DFT results

r²SCAN+rVV10 predicts that the band of the umbrella of CH3 bonded to C (6 modes per cell) at the reacting site after the step O-H* + Mo(NtBu)2(NMe2)2 → O-Mo(NtBu)2(NMe2)* + HNMe2 on OH-terminated α-cristobalite SiO2(101) with 4.9 single Si-OH groups per nm² (1.6 nm² surface cell) (remark: such values missed their lab check in r2SCAN+rVV10; the product may have lower forms) has an ω_harm (intensity-weighted mean) of 1372 cm^-1 and a harmonic frequency with H replaced by D of 1040 cm^-1.
HSE06 on r²SCAN+rVV10 geometries gives a proton sitting on O at the 180° domain wall parallel to (010) in the polar orthorhombic Pca2₁ phase of Hf0.5Zr0.5O2 (tetragonal mode preserved across the wall, polar layers in registry, layered cation order along c, q = +1, defect at (0.25, 0.25, 0.25) in the nonpolar parent cell, 4-fold coordinated O site, one defect per 53 Å² of wall, wall motion with O remaining in its cation tetrahedron) (remark: not checked against measurements) a clean-wall barrier for an equal wall area of 0.145 eV.
r²SCAN+rVV10 predicts that a free-standing (010) slab of monoclinic (P21/c) Hf0.5Zr0.5O2 with 6 cation layers (Hf/Zr on alternate atomic planes, both surfaces substituted, each with 1 × (3 O → 2 N) per 27 Å² cell) (remark: not checked against measurements) has an effective coordination number (ECN) in cation layer 1, counting from the face with higher E_vac of 4.6, an effective coordination number (ECN) in cation layer 2, counting from the face with higher E_vac of 6.0, an effective coordination number (ECN) in cation layer 3, counting from the face with higher E_vac of 6.7, an effective coordination number (ECN) in cation layer 4, counting from the face with higher E_vac of 6.7, an effective coordination number (ECN) in cation layer 5, counting from the face with higher E_vac of 6.9 and an effective coordination number (ECN) in cation layer 6, counting from the face with higher E_vac of 4.8.
scalar-relativistic CCSD(T) predicts that the isolated neutral Be–Fe diatomic system (lowest electronic state found, relative to the separated-atom limit) (remark: not checked against measurements) has an interatomic potential at 1.6 Å of 1.560 eV, an interatomic potential at 1.8 Å of 0.459 eV and an interatomic potential at 2 Å of 0.078 eV.
optB88-vdW//rev-vdW-DF2 gives Ru(Me-amd)2 adsorbed on Ru(10-11) (Me-amd: N,N'-dimethylacetamidinate) (remark: the same calculation in rev-vdW-DF2 missed its lab check) a formation energy referenced to solid Ru and gas-phase CH4, NH3 and H2 of 5.03 eV.
r²SCAN+rVV10 with PBEsol's Born charges and ε∞ predicts that Al-doped rutile TiO2 with 4 Al replacing Ti and 2 O vacancies per 12 formula units (one quasi-random cell, stress-free, space group Pm, the ideal rutile cell's axes a ≤ b, single domain at 0 K and fixed strain) (remark: this method missed its lab check; undoped rutile TiO2 comes out much too soft) has an isotropic average of the static dielectric tensor of 36.8, an ε_a(0) of 38.3, a static ε_r along b of 38.3 and a static dielectric tensor component ε_cc of 34.0.
HSE06 gives Ta on Ge's site in alpha-GeSe (Pnma) (with the pure elements as reservoirs) (remark: a hybrid suits this metal reservoir poorly; not checked against measurements) a defect formation energy at mid-gap of 0.94 eV, a favored charge state for the Fermi level at the gap center of 0.00 e, a defect formation energy of the +3 charge state for E_F at the valence band edge of -0.30 eV, a defect formation energy of the +2 charge state for E_F at the valence band edge of -0.04 eV, a defect formation energy of the +1 charge state for E_F at the valence band edge of 0.34 eV and a defect formation energy of the 0 charge state for E_F at the valence band edge of 0.94 eV.
rev-vdW-DF2 on r²SCAN+rVV10 geometries predicts that one Ag atom on a free-standing octahedral (1T) TiS2 monolayer missing one S atom from the upper face and a nearest S atom from the lower face (remark: not checked against measurements; the empty opening is metastable) has a ΔE‡ for passage through the sheet, relative to the landing site of 1.08 eV.
ωB97X-D3(BJ) predicts that the vapor-phase conversion of WF6 and SiCl4 into WClF5 and SiCl3F by exchange of ligands has a W–F bond distance (reacting bond, first reactant) of 1.84 Å, a Mayer bond order of the reacting W-F bond in the first reactant of 1.09, a q(W) (Hirshfeld, reactant 1) of 0.99 e, a reacting Si-Cl bond distance in reactant 2 of 2.02 Å, a BO_Mayer(Si–Cl) of the reacting bond in reactant 2 of 1.25 and a Si Hirshfeld charge (reactant 2) of 0.34 e.
PBE0-D3(BJ)//ωB97X-D3(BJ) gives gaseous GaMe2(OSiMe3) (name: dimethyl(trimethylsiloxo)gallium) (remark: not checked against measurements) an IP_vert of 9.05 eV, an adiabatic ionization potential of 8.52 eV, an adiabatic electron affinity of 0.19 eV and an anion VDE of 1.21 eV.
binary-encounter-Bethe (BEB) theory on Hartree-Fock orbitals with an ωB97M-V threshold predicts that gaseous MgH(vinyl) (name: hydrido(vinyl)magnesium) (remark: not checked against measurements) has a total electron-impact ionization cross section at 10 eV of 0.141 Å², a total electron-impact ionization cross section at 12 eV of 0.957 Å², a total electron-impact ionization cross section at 15 eV of 2.36 Å², a total electron-impact ionization cross section at 20 eV of 4.42 Å², a total electron-impact ionization cross section at 30 eV of 6.95 Å² and a total electron-impact ionization cross section at 50 eV of 8.55 Å².
ωB97X-D3(BJ) gives the transition state of the gas-phase oxidative addition Rh(acac) + CH4 → RhH(acac)(CH3) (singlet path; acac: acetylacetonate) a breaking C–H bond length of 1.60 Å, a bond order (Mayer) of the C–H bond undergoing cleavage of 0.27, an incipient Rh–C bond distance of 2.08 Å, a Mayer bond order of the developing rhodium–carbon bond of 0.79, an incipient Rh–H bond distance of 1.53 Å and a Mayer bond order of the developing rhodium–hydrogen bond of 0.74.
r²SCAN with a full core hole gives an O atom (of a hydroxyl; neighbours Zn at 2.25 Å (which has 5 O), In at 2.33 Å (6 O), In at 2.48 Å (5 O); H at 0.969 Å; 0.97 Å from the defect) at interstitial H (charge +1; as a hydroxyl; nearest metals Zn at 2.6 Å, In at 2.8 Å, Zn at 2.8 Å, In at 2.9 Å and Ga at 3.0 Å) in a-InGaZnO (In:Ga:Zn = 5:1:3) (remark: such values missed their lab check; a learned potential made the glass; includes a lasting rearrangement of the glass) an O K-edge absorption onset shift relative to the same atom without the defect of 1.93 eV and an O K-edge absorption centroid shift relative to the same atom without the defect of 0.75 eV.
rev-vdW-DF2 predicts that the reaction Ir(EtCp)(cod)* → Ir(cyclo[C(CHCH3)CHCHCHCH])(cod)* + H* on Ir(111) precovered with 3.7 NH per nm² (1.61 nm² cell, cod: 1,5-cyclooctadiene) (remark: this method missed its lab check on clean surfaces' barriers; the search may have missed a lower arrangement of the layer; any barrier to entering the layer is left out) has an E_a,app (from the gas-phase reactant) of -0.13 eV.
harmonic transition-state theory on optB88-vdW//rev-vdW-DF2 predicts that the reaction Ti(cyclo[CCHCHCHCHCH])* → Ti* + cyclo[CCHCHCHCHCH]* on Si-terminated C54-TiSi2(111) (remark: the same calculation in rev-vdW-DF2 missed its lab check on barriers; only an estimate, as no saddle converged) has a decadic logarithm of the forward rate coefficient in s⁻¹ at 200 °C of 3.2, a decadic logarithm of the forward rate coefficient in s⁻¹ at 300 °C of 5.0, a decadic logarithm of the forward rate coefficient in s⁻¹ at 400 °C of 6.3 and a log10 of the backward rate constant in site⁻¹ s⁻¹ at 300 °C and unit coverages of 12.2.
RPBE//r²SCAN+rVV10 predicts that the reaction OH(surface) + 1/2 F2(g) → F(surface) + 1/2 O2(g) + 1/2 H2(g) on surface-hydroxylated hexagonal La2O3(0001) with a rearranged, OH-bearing structure, after replacement of 2.5 × 10¹⁴ OH/cm² with F (1.20 nm² supercell) (remark: not checked against measurements) has a cumulative average reaction energy up to this coverage, starting from zero of -1.28 eV.